With DFT (r2SCAN), we obtain for an O atom (bonded to 1 In, 1 Ga and 1 Zn; 2.67 Å from the defect) at an O vacancy (charge +2; the missing O was bonded to 2 In and 2 Zn; nearest metals In at 2.2 Å, In at 2.4 Å, Zn at 2.7 Å, Zn at 2.9 Å and Zn at 3.1 Å) in amorphous InGaZnO4 (cooled at 270 K/ps) (remark: not checked against measurements; a learned potential made the glass; without the cell's charged background, about 0.2 eV higher per unit of positive charge; with the core hole its sign may differ) a ΔEB(O 1s, initial state) with respect to the pristine-film O average of 0.14 eV and an O 1s binding energy shift without final-state effects, relative to the same atom in the absence of the defect of 0.42 eV.